DFT results

cubic ZnRhCuSi (F4̄3m) by DFT (PBEsol) (remark: doubtful: the cell is unstable against strain in DFT) => elastic constant C11 153.7 GPa, elastic constant C12 195.2 GPa, elastic constant C44 66.57 GPa
tetragonal MnFeAl (P4/nmm) by hybrid DFT (HSE06) (remark: doubtful) => elastic constant C11 121.5 GPa, elastic constant C12 39.77 GPa, elastic constant C13 18.31 GPa, elastic constant C33 9.99 GPa, elastic constant C44 98.37 GPa
PbGeAs2 (I-42d) by DFT (r2SCAN) (remark: doubtful: the cell is unstable against strain in DFT) => elastic constant C11 104.2 GPa, elastic constant C12 54.02 GPa, elastic constant C13 35.38 GPa, elastic constant C33 33.04 GPa, elastic constant C44 16.96 GPa
tetragonal Sr₂BaBN₃ (P4/mmm) by DFT (PBEsol) => elastic constant C11 116.2 GPa, elastic constant C12 39.37 GPa, elastic constant C13 35.81 GPa, elastic constant C33 154.0 GPa, elastic constant C44 -4.85 GPa
TaPtS3Se (P3m1) by rVV10 (remark: doubtful: the cell is unstable against strain in DFT) => elastic constant C11 86.25 GPa, elastic constant C12 95.39 GPa, elastic constant C13 19.43 GPa, elastic constant C33 53.56 GPa, elastic constant C44 -1.61 GPa
tetragonal BaCdBiF (P4/nmm) by DFT (PBEsol) (remark: doubtful: the cell is unstable against strain in DFT) => elastic constant C11 88.97 GPa, elastic constant C12 20.35 GPa, elastic constant C13 29.83 GPa, elastic constant C33 43.23 GPa, elastic constant C44 -54.06 GPa
tetragonal ordered Hf₀.₅Ti₀.₅Sn (P4/mmm) by optB88-vdW (remark: doubtful: the cell is unstable against strain in DFT) => elastic constant C11 77.92 GPa, elastic constant C12 123.5 GPa, elastic constant C13 70.58 GPa, elastic constant C33 141.3 GPa, elastic constant C44 19.51 GPa
tetragonal ZrPdAg (P4/nmm) by EAM (force field) => elastic constant C11 111.8 GPa, elastic constant C12 116.4 GPa, elastic constant C13 109.1 GPa, elastic constant C33 130.1 GPa, elastic constant C44 55.26 GPa
tetragonal MgSnHg₂S₄ (I4̄2m) by DFT (PBEsol) (remark: doubtful: the cell is unstable against strain in DFT) => elastic constant C11 63.37 GPa, elastic constant C12 52.61 GPa, elastic constant C13 46.88 GPa, elastic constant C33 55.63 GPa, elastic constant C44 -13.01 GPa
tetragonal BiSbO₄ (I4₁/a) by PET-MAD-S 1.6 (machine-learned potential) (remark: doubtful: the cell is unstable against strain in DFT) => elastic constant C11 202.9 GPa, elastic constant C12 137.1 GPa, elastic constant C13 78.94 GPa, elastic constant C33 172.2 GPa, elastic constant C44 29.05 GPa
AuAlSe2 (R-3m) by PET-OMat-S+D3(BJ) (machine-learned potential) => elastic constant C11 86.87 GPa, elastic constant C12 32.70 GPa, elastic constant C13 42.39 GPa, elastic constant C33 271.9 GPa, elastic constant C44 -4.72 GPa
rhombohedral Ge₄As₇N (R3) by PET-OMat-S (machine-learned potential) (remark: doubtful: the cell is unstable against strain in DFT) => elastic constant C11 71.39 GPa, elastic constant C12 51.47 GPa, elastic constant C13 33.60 GPa, elastic constant C33 76.57 GPa, elastic constant C44 4.38 GPa